First-principles data

Crystal; Symmetry; Theory; Result
orthorhombic Y3CoO6; Cmc21; r2SCAN with the gap of HSE06, with independent particles; "film extinction coefficient at 193 nm 0.48; real part of the film's complex refractive index at 193 nm 2.10"
tetragonal BaSnSb2; I4/mcm; r2SCAN+rVV10, with independent particles; "film extinction coefficient at 193 nm 2.17; real part of the film's complex refractive index at 193 nm 0.98"
CaPd4Ge2; P42/mnm; r2SCAN, with independent particles; "film extinction coefficient at 193 nm 1.40; real part of the film's complex refractive index at 193 nm 1.50; layer thickness d (OD = 3, λ = 193 nm) 78 nm"
rhombohedral AlSiTe; R-3m; r2SCAN with the gap of HSE06, with independent particles; "film extinction coefficient at 193 nm 2.80; real part of the film's complex refractive index at 193 nm 1.30"